First-principles data

| crystal | space group | theory | result |
|---|---|---|---|
| K2U2ZrS6 | C2/m, #12 | r2SCAN+rVV10 | DOS at the Fermi level 0.13 per eV per atom |
| ScHf2Fe4Si4 | C2/m, #12 | DFT (r2SCAN) | logarithmic derivative of the magnetic moment with respect to volume 1.51; bulk modulus (K) 146 GPa |